1. FeN [I4/mmm, #139]: RPA@PBEsol (remark: doubtful: it includes the strain energy of another functional's geometry) formation energy 0.27 eV per atom